- Hf4GaN2 (space group Cmcm): DFT (r2SCAN) formation energy -1.3 eV/atom
- V5Co (space group Cmmm), (151) surface: DFT (r2SCAN) specific surface energy 2.9 J m⁻²
- Au<sub>2</sub>ZrAl (space group Pmmn): DFT (r2SCAN) bulk elastic modulus 148 GPa
- Hg<sub>2</sub>SiSe<sub>2</sub>S<sub>2</sub> (space group C2): hybrid DFT (HSE06) theoretical VBM–CBM gap 1.8 eV
- ZnBeSi2N4 (space group I-4): AFQMC on cohesion (against r2SCAN) AFQMC correction to the cohesive energy 0.02 eV/atom
- Ba<sub>2</sub>P<sub>7</sub>Cl (space group P2<sub>1</sub>/m): DFT (r2SCAN) bulk elastic modulus 30 GPa
- wurtzite CdSe (space group P63mc): hybrid DFT (HSE06) theoretical E<sub>g</sub>^dir 1.58 eV [experiment: band gap 1.74 eV (α, 298 K)]
- NbMn<sub>2</sub>NiP<sub>2</sub> (space group Pmc2<sub>1</sub>): DFT (r2SCAN) bulk elastic modulus 150 GPa
- spinel CdAl<sub>2</sub>O<sub>4</sub>: DFT (r2SCAN) volumetric mass density 5.21 g/cm^3, energy relative to the most stable decomposition products 28 meV atom⁻¹, E<sub>coh</sub> per atom 5.50 eV/atom
- HfMoP (space group P-62m): DFT (r2SCAN) volumetric mass density 10.83 g/cm^3, energy relative to the most stable decomposition products -76 meV atom⁻¹, E<sub>coh</sub> per atom 6.16 eV/atom, electronic DOS g(E<sub>F</sub>) 0.33 per eV per atom
- Bi2MoO6 (space group Cmce): hybrid DFT (HSE06) theoretical VBM–CBM gap 1.0 eV [experiment: Bi2MoO6 (Pca21): band gap 2.7 eV (direct, approximate)]
- TaGaAl2 (space group I4/mmm), (110) surface: DFT (r2SCAN) workfunction 4.0 eV
- ScCo<sub>4</sub>Ge<sub>6</sub> (space group I-42m): DFT (r2SCAN) volumetric mass density 7.40 g/cm^3, energy relative to the most stable decomposition products 14 meV atom⁻¹, E<sub>coh</sub> per atom 4.44 eV/atom, electronic DOS g(E<sub>F</sub>) 0.46 per eV per atom
- InSbSe (space group Pnma): r2SCAN+rVV10 net spin moment 0.0 μB per atom
- åkermanite-type Ba<sub>2</sub>CoGe<sub>2</sub>O<sub>7</sub>: r2SCAN+U rigidity modulus 34 GPa, modulus of elasticity 89 GPa
- MgTi<sub>2</sub>O<sub>4</sub> (space group Fd-3m), non-spin-polarized: DFT (r2SCAN) formation energy -3.1 eV/atom
- skutterudite-type NiP<sub>3</sub>: DFT (r2SCAN) formation energy -0.3 eV/atom [experiment: formation enthalpy -48 kcal/mol (298 K)]
- CaPt2In7 (space group I4/mmm), (105) surface: r2SCAN+rVV10 specific surface energy 1.0 J m⁻²
- ZnNi4O8 (space group R-3m): r2SCAN+U formation energy -1.0 eV/atom
- Fe<sub>13</sub>Co<sub>3</sub> (space group P4/mmm): PBEsol+DMFT at 600 K with a fixed double counting, paramagnetic theoretical paramagnetic-phase band gap from dynamical mean-field theory 0.0 eV, largest equal-time local moment ⟨m_z²⟩^(1/2) from dynamical mean-field theory (DMFT) 2.48 μB, max. long-lived local moment m<sub>z</sub> (DMFT, PM phase) 2.06 μB
- MgInF<sub>5</sub> (space group C2/c): r2SCAN+rVV10 rigidity modulus 41 GPa, modulus of elasticity 108 GPa
- monoclinic Co<sub>3</sub>Se<sub>4</sub>: r2SCAN+rVV10 volumetric mass density 7.05 g/cm^3, energy relative to the most stable decomposition products 25 meV atom⁻¹, E<sub>coh</sub> per atom 4.00 eV/atom, electronic DOS g(E<sub>F</sub>) 0.13 per eV per atom [experiment: Co3Se4 (bornhardtite, Fd-3m): density 6.17 g/cm³]
- Ti<sub>4</sub>ZnGa<sub>5</sub> (space group P4/m), (130)-oriented surface: DFT (r2SCAN) specific surface energy 1.7 J m⁻²
- Mo2GaC MAX phase (space group P63/mmc): DFT (r2SCAN) cell volume per atom 13 A^3/atom